Q: What does HSE06 on r2SCAN geometries give for an In atom (bonded to 5 O and 1 H; to 5 O without the defect; 1.92 Å from the defect) at an O vacancy holding one H (charge +1; as H on metal; the missing O was bonded to 1 In, 1 Ga and 1 Zn; nearest metals In at 1.9 Å, Ga at 2.3 Å, Zn at 2.4 Å, In at 2.8 Å and In at 3.4 Å) in glassy InGaZnO4 (remark: such values missed their lab check, which had only other elements; a learned potential made the glass)?
A: The quadrupole coupling C_Q of ¹¹⁵In is -78 MHz.

Q: What does DFT-r2SCAN give for an In atom (bonded to 5 O; to 4 O without the defect; 3.29 Å from the defect) at interstitial H (charge +1; as a hydroxyl; nearest metals In at 2.6 Å, In at 2.8 Å, In at 2.9 Å, In at 3.2 Å and In at 3.3 Å) in glassy In2O3 (remark: such values missed their lab check, which had only other elements; a learned potential made the glass; the sign means little, as η is near 1)?
A: The quadrupole coupling C_Q of ¹¹⁵In is 171 MHz and the field-gradient asymmetry η is 0.94.

Q: What does LAK on r2SCAN geometries give for an In atom (with a share of the trapped electrons; neighbours O at 2.12, 2.23 and 2.30 Å; nearest metal In at 2.99 Å; 3.58 Å from the defect) at an O vacancy holding one H (charge -1; as H on metal; the missing O was bonded to 1 In, 1 Ga and 2 Zn; nearest metals Ga at 1.7 Å, Zn at 2.1 Å, In at 2.5 Å, Zn at 2.9 Å and Zn at 3.5 Å) in amorphous multicomponent oxide with In, Ga and Zn cations in a mole ratio of 4:2:3 (remark: such values missed their lab check, which had only other elements; a learned potential made the glass; it may ionize in a larger cell; metals trap two of the electrons, and in HSE06 such forms are almost never as stable as charge +1)?
A: The quadrupole coupling C_Q of ¹¹⁵In is 301 MHz and the field-gradient asymmetry η is 0.13.

Q: What does LAK on r2SCAN geometries give for an In atom (bonded to 5 O; 3.70 Å from the defect) at an O vacancy holding one H (charge +1; as H on metal; the missing O was bonded to 3 In and 1 Zn; nearest metals Zn at 1.9 Å, In at 2.1 Å, In at 2.2 Å, In at 2.4 Å and In at 3.6 Å) in amorphous In-Ga-Zn oxide (In:Ga:Zn = 4:1:1) (remark: such values missed their lab check, which had only other elements; a learned potential made the glass)?
A: The quadrupole coupling C_Q of ¹¹⁵In is -217 MHz.

Task: estimate the HSE06 on r2SCAN geometries result for an In atom (bonded to 5 O and 1 H; to 5 O without the defect; 2.03 Å from the defect) at interstitial H (charge -1; as H on metal; nearest metals Ga at 1.8 Å, In at 2.0 Å, Zn at 2.5 Å, In at 3.1 Å and Ga at 3.2 Å) in amorphous multicomponent oxide with In, Ga and Zn cations in a mole ratio of 2:1:1 (remark: such values missed their lab check, which had only other elements; a learned potential made the glass; usually not the lowest form at this charge).
Answer: quadrupole coupling C_Q of ¹¹⁵In 111 MHz

Task: estimate the LAK on r2SCAN geometries result for an In atom (bonded to 5 O at 2.03 to 2.27 Å) in amorphous multicomponent oxide with In, Ga and Zn cations in a mole ratio of 3:2:1 (sample 2, generated by quenching, no defect introduced) (remark: such values missed their lab check, which had only other elements; a learned potential made the glass).
Answer: quadrupole coupling C_Q of ¹¹⁵In 125 MHz

Task: estimate the LAK on r2SCAN geometries result for an In atom (bonded to 5 O; to 6 O without the defect; 2.93 Å from the defect) at an O vacancy (charge 0; the missing O was bonded to 4 In; nearest metals In at 1.7 Å, In at 1.8 Å, In at 2.5 Å, Zn at 2.9 Å and In at 2.9 Å) in In-Zn-O in the amorphous phase (In:Zn at. ratio 1:2) (remark: such values missed their lab check, which had only other elements; a learned potential made the glass; includes a lasting rearrangement of the glass).
Answer: quadrupole coupling C_Q of ¹¹⁵In 204 MHz

Q: What does LAK on r2SCAN geometries give for an In atom (with a share of the trapped electrons; neighbours O at 2.14, 2.14 and 2.29 Å; nearest metal Zn at 2.63 Å; 3.89 Å from the defect) at interstitial H (charge -1; as a hydroxyl; nearest metals Zn at 2.3 Å, Zn at 2.4 Å, In at 2.5 Å, Zn at 2.8 Å and Zn at 3.1 Å) in amorphous In-Ga-Zn oxide (In:Ga:Zn = 1:1:2) (remark: such values missed their lab check, which had only other elements; a learned potential made the glass; metals trap two of the electrons, and in HSE06 such forms are almost never as stable as charge +1)?
A: The quadrupole coupling C_Q of ¹¹⁵In is -295 MHz and the field-gradient asymmetry η is 0.74.

Task: estimate the r2SCAN with semicore states result for an In atom (bonded to 6 O at 2.09 to 2.27 Å) in amorphous In-Ga-Zn oxide (In:Ga:Zn = 10:1:1) (defect-free, quenched sample 3) (remark: such values missed their lab check, which had only other elements; a learned potential made the glass).
Answer: quadrupole coupling C_Q of ¹¹⁵In 243 MHz

Q: What does DFT-r2SCAN give for an In atom (bonded to 5 O; 2.65 Å from the defect) at interstitial H (charge +1; as a hydroxyl; nearest metals Zn at 2.5 Å, In at 2.7 Å, In at 2.7 Å, In at 2.7 Å and Zn at 2.9 Å) in amorphous multicomponent oxide with In, Ga and Zn cations in a mole ratio of 2:1:3 (remark: such values missed their lab check, which had only other elements; a learned potential made the glass; includes a lasting rearrangement of the glass)?
A: The quadrupole coupling C_Q of ¹¹⁵In is 136 MHz and the field-gradient asymmetry η is 0.40.

Q: What does HSE06 on r2SCAN geometries give for an In atom (bonded to 5 O at 2.02 to 2.23 Å) in amorphous multicomponent oxide with In, Ga and Zn cations in a mole ratio of 3:1:2 (sample 3, generated by quenching, no defect introduced) (remark: such values missed their lab check, which had only other elements; a learned potential made the glass)?
A: The quadrupole coupling C_Q of ¹¹⁵In is -204 MHz.

Task: estimate the LAK on r2SCAN geometries result for an In atom (bonded to 5 O; 3.50 Å from the defect) (the higher in coupling of 2 such) at interstitial H (charge -1; as H on metal; nearest metals Zn at 1.6 Å, Zn at 1.7 Å, In at 3.0 Å, Zn at 3.3 Å and In at 3.4 Å) in In-Zn-O in the amorphous phase (In:Zn at. ratio 2:1) (remark: such values missed their lab check, which had only other elements; a learned potential made the glass; usually not the lowest form at this charge).
Answer: quadrupole coupling C_Q of ¹¹⁵In 277 MHz